Calculated properties

According to HSE06, a P-for-S substitution (site 3 of 3) in hexagonal AlNiY3S7 (space group P63, No. 173) (1 in every 14 substituted) (remark: doubtful) has a theoretical widest gap near the Fermi level of 1.298 eV.

At the LDA level, a (100) slab of tetragonal Al2Zr3 (space group P42/mnm, No. 136) (15.2 Å slab) (remark: doubtful: it includes the strain energy of another functional's geometry) shows a surface energy of 2.11 J/m2.

At the TM level, an Al-for-Zn substitution in rhombohedral InZn2AgSc4 (space group R-3m, No. 166) (1 in every 8 substituted) shows a density of states within about 0.4 eV of the Fermi level of 0.816 states/eV per atom.

At the PBEsol level, a (010) slab of monoclinic CdCu2SiS3Se (space group Cm, No. 8) (15.5 Å slab) shows an ionization energy of 5.57 eV.

At the HISS level, a (11-20) slab of rhombohedral CsIF6 (space group R-3, No. 148) (8.1 Å slab) shows a theoretical smallest direct gap of 6.328 eV.

At the HSE06 level, a Nb-for-Sc substitution in tetragonal Ga2CuSc (space group P4/mmm, No. 123) (1 in every 8 substituted) shows a density of states within about 0.4 eV of the Fermi level of 0.369 states/eV per atom.

According to MS-B86bl, In4Ga3BSb8 (space group P3m1) has a volume of 30.8 Å³/atom.

At the r2SCAN level, a Pb-for-Ag substitution (site 2 of 2) in tetragonal SnAg2MgSe4 (space group I-4, No. 82) (1 in every 8 substituted) shows a substitution energy of 0.53 eV.

At the MS-B86bl level, the (100) surface of NbRuAu (space group Cmcm) (9.2 Å film) shows a work function of 3.98 eV.

According to HSE06, a (001) slab of orthorhombic CoPSe (space group Pbca, No. 61) (16.6 Å slab) has a theoretical band gap of 1.15 eV.

At the r2SCAN+D3(BJ) level, monoclinic ReW4S9Te (space group Cm, No. 8) shows a volume of 18.9 Å³/atom.

At the PBEsol+DMFT level, a Cl-for-S substitution (next to 2 Mo and 1 V) in orthorhombic VMo2ZrS8 (space group Pmm2, No. 25) (1 in every 16 substituted) shows a largest lasting moment of a d shell in the paramagnet of 0.235 μB and a largest instantaneous moment of a d shell of 1.811 μB.